a free-standing (100) slab of polar orthorhombic (Pca21) ZrO2 with 6 cation layers (polar axis c, 1×2 cell, bare, doped with 1 Ti for Zr per 51 Å² cell, dopants in the middle layers) was studied in r²SCAN+rVV10 (remark: not checked against measurements; includes the doped film's leaving its phase), where its E_sol (from rutile TiO2, releasing m-ZrO2) equals -0.154 eV per Ti and its magnitude of the doping-induced change in the vacuum-level step equals 0.06 eV.